Calculations on Sc2SeS in R3m with r2SCAN meta-GGA yield a mean absorption cross section per unit volume of a small sphere in water at wavelengths from 400 to 700 nm of 28.0 μm² per μm³.
With r2SCAN meta-GGA, we obtain for Ag6GeO4(SO4) in I41/amd, #141 a mean absorption cross section per unit volume of a small sphere in water at wavelengths from 400 to 700 nm of 6.7 μm² per μm³.
With DFT (PBEsol), we obtain for Ca8Pd in Fm-3m, #225 (wavelength: 633, thickness: 10) a mean absorption cross section per unit volume of a small sphere in water at wavelengths from 400 to 700 nm of 67.2 μm² per μm³, a mean absorption cross section per unit volume of a small sphere in water at wavelengths from 700 to 1350 nm of 5.9 μm² per μm³ and a ⟨ε_2^inter⟩ (λ = 800–2500 nm) of 25.9.